First-principles data

bare monoclinic ZrO2(-111), surface Zr atom (bonded to 6 O, and to O of the adsorbate; 1.4 Å below the adsorbate-free surface's top heavy atom) beside intact adsorbed MoO2Cl2, coverage 0.75 per nm² by HSE06 ΔSCF on r²SCAN+rVV10 geometries (remark: its lab check passed, but had no case like this; at best metastable, as a reacted form is lower; less sure for a transition metal in a compound) → Zr 3d5/2 chemical shift referenced to the substrate's own Zr 3d5/2 line -0.06 eV
hydroxylated monoclinic HfO2(-111), with 2.3 terminal OH and 2.3 bridging OH per nm², Zr atom (in C6H18N3Zr; bonded to 3 N, and to 2 O of the surface) of reacted Zr(NMe2)4 (split into C6H18N3Zr (on Hf and O) and C2H7N (with H from the slab, with no bond to the surface)), coverage 0.76 per nm² by r²SCAN ΔSCF on r²SCAN+rVV10 geometries (remark: not checked against measurements; other products may be lower; less sure for a transition metal in a compound) → core-level Zr 3d5/2 binding-energy shift (relative to Zr bonded to 4 N in gaseous Zr(NMe2)4) 0.55 eV, initial-state part of the Zr 3d5/2 shift (relative to Zr bonded to 4 N in gaseous Zr(NMe2)4) 1.45 eV, final-state (screening) part of the Zr 3d5/2 shift (relative to Zr bonded to 4 N in gaseous Zr(NMe2)4) -0.90 eV
hydroxylated α-cristobalite SiO2(101) (single silanols, 4.9 OH/nm²), Zr atom (in Cl3H2HfO3Zr; bonded to 3 O, and to 2 O of the surface) of the adsorbed product of the step Zr-O-H* + HfCl4 → Zr-O-HfCl3* + HCl (earlier: ZrCl4 binds at O-H and loses Cl as HCl, then H2O replaces the grafted group's Cl with OH, releasing HCl (three times)), at a coverage of 0.61/nm² by PBEsol ΔSCF on r²SCAN+rVV10 geometries (remark: not checked against measurements; the product may have lower forms; less sure for a transition metal in a compound) → XPS chemical shift of Zr 3d5/2 vs. Zr bonded to 4 Cl in ZrCl4(g) -0.85 eV